PBEsol+DMFT run on ScCo2Sn in Fm-3m, Hf substituting for Sc, 1 in 8 finished: largest local d moment surviving at long times in the paramagnet = 0.484 μ_B, maximum equal-time d-shell moment = 1.423 μ_B
PBEsol+DMFT run on CoIn6Bi2 in P-62m, (10-10) surface, 6.9 Å film finished: largest local d moment surviving at long times in the paramagnet = 0.459 μ_B, maximum equal-time d-shell moment = 1.465 μ_B, quasiparticle mass enhancement = 1.305
PBEsol+DMFT run on Fe2Co3Pd in P3m1 finished: largest local d moment surviving at long times in the paramagnet = 2.088 μ_B, maximum equal-time d-shell moment = 2.528 μ_B
PBEsol+DMFT run on trigonal Ru2CaBa3O9 in P-3m1, Cu on the Ru site, 16.7% Cu doping finished: largest local d moment surviving at long times in the paramagnet = 1.981 μ_B, maximum equal-time d-shell moment = 2.431 μ_B
PBEsol+DMFT run on tetragonal Al4CuTi in I4/mmm, W on the Ti site, 1 out of 4 finished: largest local d moment surviving at long times in the paramagnet = 0.395 μ_B, maximum equal-time d-shell moment = 1.702 μ_B
PBEsol+DMFT run on Hf3Co in Pm-3n finished: largest local d moment surviving at long times in the paramagnet = 0.228 μ_B, maximum equal-time d-shell moment = 1.525 μ_B, quasiparticle mass enhancement = 1.152
PBEsol+DMFT run on monoclinic NiScF5 in C2/c, neutral He interstitial defect, 28-atom supercell (remark: not the ground state) finished: largest local d moment surviving at long times in the paramagnet = 1.927 μ_B, maximum equal-time d-shell moment = 1.946 μ_B
PBEsol+DMFT run on Co6SiGe2 in P-62m, Sb substituting for Ge, 1 in 6 finished: largest local d moment surviving at long times in the paramagnet = 0.515 μ_B, maximum equal-time d-shell moment = 1.473 μ_B
PBEsol+DMFT run on orthorhombic GaPdSc in Pnma, (001) facet, 7.5-Å-thick slab finished: largest local d moment surviving at long times in the paramagnet = 0.015 μ_B, maximum equal-time d-shell moment = 0.765 μ_B, quasiparticle mass enhancement = 1.004
PBEsol+DMFT run on rhombohedral ZrCrCN in R3m, (11-20) facet, 7.9-Å-thick slab (remark: not the ground state) finished: largest local d moment surviving at long times in the paramagnet = 1.538 μ_B, maximum equal-time d-shell moment = 2.329 μ_B
PBEsol+DMFT run on orthorhombic AlCuNi2 in Pmmm finished: largest local d moment surviving at long times in the paramagnet = 0.033 μ_B, maximum equal-time d-shell moment = 0.958 μ_B, quasiparticle mass enhancement = 1.254
PBEsol+DMFT run on tetragonal Ti8N4O in P-4m2 finished: largest local d moment surviving at long times in the paramagnet = 0.150 μ_B, maximum equal-time d-shell moment = 1.588 μ_B
PBEsol+DMFT run on AlB2-type hafnium diboride, Nb on the Hf site, 1 out of 8 finished: largest local d moment surviving at long times in the paramagnet = 0.107 μ_B, maximum equal-time d-shell moment = 1.675 μ_B
PBEsol+DMFT run on tetragonal ZnMn2Zr3 in P4/mmm finished: largest local d moment surviving at long times in the paramagnet = 0.522 μ_B, maximum equal-time d-shell moment = 1.923 μ_B, quasiparticle mass enhancement = 1.361
PBEsol+DMFT run on paramelaconite (Cu4O3) finished: largest local d moment surviving at long times in the paramagnet = 0.836 μ_B, maximum equal-time d-shell moment = 0.943 μ_B
PBEsol+DMFT run on rhombohedral MnMgLi2F6 in R3, neutral antisite Mg on the Mn sublattice, 40-atom supercell finished: largest local d moment surviving at long times in the paramagnet = 4.917 μ_B, maximum equal-time d-shell moment = 4.925 μ_B